DFT results

Q: What does DFT (PBEsol) give for Ag2CuAl (space group C2/c) (remark: doubtful)?
A: The energy relative to the Cm order with 100% unlike pairs is 3.152 meV/atom.